Calculated properties

interstitial H close to the interface of Al₂O₃ on the In-terminated (001) surface of InP, 1.5 Å into the InP from interface 2, the lower cation-terminated (001) face of InP against Al2O3, bonded to 1 P at charge +1, bonded to 2 In at charge -1 by hybrid DFT (HSE06) (remark: one site in one model; one charge is only metastable; this method missed its lab check; includes rebonding) -> defect transition level above the valence band of InP for charge -1 → 0, without lattice relaxation after the transition -0.10 eV, Franck-Condon relaxation energy in charge state 0 after the vertical transition from -1 1.66 eV, offset ΔQ of the potential energy minima in the configuration coordinate diagram, 0/-1 16.1 amu^½ Å